Computed values

Task: estimate the RPBE result for a pseudomorphic V film on Ni(111) (remark: the same calculation in r2SCAN+rVV10 missed its lab check on wetting; the program warned about an electronic state).
Answer: wetting energy per atom for monolayer 1 (relative to unstrained bulk metal, negative if wetting is favorable) 0.39 eV, Δγ for the first monolayer, bulk-metal reference 1.14 J/m² and first-layer binding energy per atom with respect to isolated gas-phase atoms (positive if bound) 4.45 eV

Task: estimate the RPBE result for a pseudomorphic Cu film on Ag(111) (remark: the same calculation in r2SCAN+rVV10 missed its lab check on wetting).
Answer: wetting energy per atom for monolayer 1 (relative to unstrained bulk metal, negative if wetting is favorable) 0.51 eV, energy per atom to add ML 2, referenced to strain-free bulk metal 0.18 eV, energy per atom to add ML 3, referenced to strain-free bulk metal 0.20 eV, Δγ for the first monolayer, bulk-metal reference 1.06 J/m², first-layer binding energy per atom with respect to isolated gas-phase atoms (positive if bound) 2.53 eV and E_buried − E_overlayer per film atom, for the first monolayer under the top substrate layer -0.25 eV